Simulation summary

Task: estimate the DFT-LDA result for Hg6PAs (space group P-6m2) (at 2 GPa).
Answer: density of states within about 0.2 eV of the Fermi energy 0.454 states/eV per atom

Q: What does DFT (PBE) give for C49 titanium disilicide (space group Cmcm) (-3% uniaxial strain along [010], other dimensions held)?
A: The density of states within about 0.2 eV of the Fermi energy is 0.267 states/eV per atom, the E(ε) − E(0) is 9.148 meV/atom and the axial stress under uniaxial loading (tensile positive) is -6.438 GPa.

Q: What does vdW-DF-cx give for Ni2InSn (space group Fm-3m)?
A: The density of states within about 0.2 eV of the Fermi energy is 0.319 states/eV per atom and the average Fermi velocity is 8.132 10⁵ m/s.

Task: estimate the GFN1-xTB (tight binding) result for TiSSe (space group P-6m2) (remark: doubtful: it relaxed to a cell whose proportions differ from the given one's by over 8%).
Answer: density of states within about 0.2 eV of the Fermi energy 0.595 states/eV per atom

Task: estimate the DFT-LDA result for CoPSe3 (space group R-3).
Answer: density of states within about 0.2 eV of the Fermi energy 0.359 states/eV per atom

Q: What does LDA (VWN) give for CoCu2Al3 (space group Fmm2) (at 10 GPa)?
A: The density of states within about 0.2 eV of the Fermi energy is 0.457 states/eV per atom.

Task: estimate the DFT (PBEsol) result for ScGe (scandium monogermanide) (space group Cmcm).
Answer: density of states within about 0.2 eV of the Fermi energy 0.501 states/eV per atom and average Fermi velocity 4.450 10⁵ m/s

Q: What does DFT (PBE) give for BaYAs (space group I4/mmm) (+1% biaxial strain in the (110) plane)?
A: The density of states within about 0.2 eV of the Fermi energy is 1.042 states/eV per atom, the E(ε) − E(0) is 2.058 meV/atom and the mean in-plane stress σ∥ (positive = tensile) is 1.151 GPa.